First-principles data

With DD-PBE0 on HSE06 geometries, we obtain for the C-Si pair (C_{Al}–Si_{Al}) in corundum (alumina) (charge -1, spin 1/2, about C1 symmetry, nucleus: Al with 6 O at 1.81 to 2.07 Å, 2.82 Å from the atom with the most spin) (remark: the isotropic part lacks core polarization) an isotropic hyperfine parameter a for ²⁷Al of 18.2 MHz and a ²⁷Al dipolar hyperfine coupling b (A_∥ = a_iso + 2b) of 1.63 MHz.
With DD-PBE0 on HSE06 geometries, we obtain for a Li atom occupying an Al lattice site (Li_{Al}) in wurtzite aluminum nitride (P6₃mc, hexagonal) (charge -1, spin 1/2, about C3v symmetry, nucleus: Al with 4 N at 1.89 to 1.91 Å, 2.83 Å from the atom with the most spin) (remark: the isotropic part lacks core polarization) an isotropic hyperfine parameter a for ²⁷Al of 5.53 MHz and a ²⁷Al dipolar hyperfine coupling b (A_∥ = a_iso + 2b) of 0.38 MHz.